Nb3TaCu12Te16 (space group I-43m, No. 217) | HSEsol | magnetization M 0.00 μ_B/atom
Au5AgSi (space group P4/mmm, No. 123) | r2SCAN | magnetization M 0.00 μ_B/atom